Computed values

cubic HfTa [Pm-3m] (-0.75% biaxial strain in the (001) plane) was studied in PET-OMAD-S (machine-learned potential) (remark: without LO-TO splitting), where its highest phonon wavenumber at q = 0 (without LO–TO splitting) equals 141 cm^-1.

orthorhombic Pt3Cu3Al2 [Pmmm] was studied in PET-OMat-S (machine-learned potential) (remark: without LO-TO splitting), where its highest phonon wavenumber at q = 0 (without LO–TO splitting) equals 317 cm^-1.

rhombohedral Cd3Hg2STe4 [R3m] was studied in Stillinger-Weber (force field) (remark: without LO-TO splitting), where its highest phonon wavenumber at q = 0 (without LO–TO splitting) equals 329 cm^-1.

Within PET-MAD-S 1.6 (machine-learned potential), triclinic Ag6BiSbTe4Se4 [P1] (remark: without LO-TO splitting) is found to have a highest phonon wavenumber at q = 0 (without LO–TO splitting) of 212 cm^-1.

hexagonal Nb2SN [P6_3/mmc] was studied in GGA-PBEsol (remark: without LO-TO splitting), where its highest phonon wavenumber at q = 0 (without LO–TO splitting) equals 541 cm^-1.

Within HSE, NiAuAgSn2 [P3m1] (remark: without LO-TO splitting) is found to have a highest phonon wavenumber at q = 0 (without LO–TO splitting) of 180 cm^-1.

orthorhombic Cu7AgIn [Imm2] was studied in MACE-MPA-0 (machine-learned potential) (remark: without LO-TO splitting), where its highest phonon wavenumber at q = 0 (without LO–TO splitting) equals 194 cm^-1.

monoclinic C4H7I2NS2 [Cc] (at 5 GPa) was studied in r²SCAN+D3(BJ) (remark: without LO-TO splitting), where its highest phonon wavenumber at q = 0 (without LO–TO splitting) equals 3241 cm^-1.

C20F18N4 [P-1] was studied in rVV10 (remark: without LO-TO splitting), where its highest phonon wavenumber at q = 0 (without LO–TO splitting) equals 1638 cm^-1.

Within GGA-PBEsol, LiVSe2 [R3m] (remark: without LO-TO splitting) is found to have a highest phonon wavenumber at q = 0 (without LO–TO splitting) of 362 cm^-1.

tetragonal MnPtNi2 [P4/mmm] was studied in LDA (remark: without LO-TO splitting), where its highest phonon wavenumber at q = 0 (without LO–TO splitting) equals 273 cm^-1.

Within r²SCAN, cubic Ni3CuO [Pm-3m] (remark: without LO-TO splitting) is found to have a highest phonon wavenumber at q = 0 (without LO–TO splitting) of 611 cm^-1.

monoclinic SnAsSe2 [P2_1/m] was studied in SevenNet-l3i5 (machine-learned potential) (remark: without LO-TO splitting), where its highest phonon wavenumber at q = 0 (without LO–TO splitting) equals 249 cm^-1.

Within MACE-MPA-0 (machine-learned potential), tetragonal WIr2Co [I4/mmm] (remark: without LO-TO splitting) is found to have a highest phonon wavenumber at q = 0 (without LO–TO splitting) of 189 cm^-1.

Within PET-MAD-S 1.6+D3(BJ) (machine-learned potential), monoclinic C4H6N2Se3 [P2_1/c] (remark: without LO-TO splitting) is found to have a highest phonon wavenumber at q = 0 (without LO–TO splitting) of 3164 cm^-1.

Within SevenNet-l3i5 (machine-learned potential), Au2AgCu2In [P-6m2] (remark: without LO-TO splitting) is found to have a highest phonon wavenumber at q = 0 (without LO–TO splitting) of 168 cm^-1.

Within EAM (force field), NiCu4Al2 [I4mm] (remark: doubtful: it relaxed to a cell whose proportions differ from the given one's by over 8%; without LO-TO splitting) is found to have a highest phonon wavenumber at q = 0 (without LO–TO splitting) of 261 cm^-1.

Within HSE06+D3(BJ), monoclinic C20H14N2S6 [P2_1/c] (at 4.5 GPa) (remark: without LO-TO splitting) is found to have a highest phonon wavenumber at q = 0 (without LO–TO splitting) of 3251 cm^-1.

Within PET-OMAD-S (machine-learned potential), Ba2GaTe4 [P21/m] (remark: without LO-TO splitting) is found to have a highest phonon wavenumber at q = 0 (without LO–TO splitting) of 217 cm^-1.

Within LDA, hexagonal MgZnSe2 [P-6m2] (+3% uniaxial strain along [0001]) (remark: without LO-TO splitting) is found to have a highest phonon wavenumber at q = 0 (without LO–TO splitting) of 338 cm^-1.

Within GGA-PBEsol, tetragonal Zr2N2O [I4/mmm] (+3% biaxial strain in the (100) plane) (remark: without LO-TO splitting) is found to have a highest phonon wavenumber at q = 0 (without LO–TO splitting) of 695 cm^-1.

Within SevenNet-l3i5 (machine-learned potential), tetragonal La2Er2In2O [I4/mmm] (remark: without LO-TO splitting) is found to have a highest phonon wavenumber at q = 0 (without LO–TO splitting) of 221 cm^-1.

Sr2Ca2PBiO [I4mm] was studied in SevenNet-0+D3(BJ) (machine-learned potential) (remark: without LO-TO splitting), where its highest phonon wavenumber at q = 0 (without LO–TO splitting) equals 267 cm^-1.

orthorhombic SrB2S4 [Cccm] was studied in BEEF-vdW (remark: without LO-TO splitting), where its highest phonon wavenumber at q = 0 (without LO–TO splitting) equals 777 cm^-1.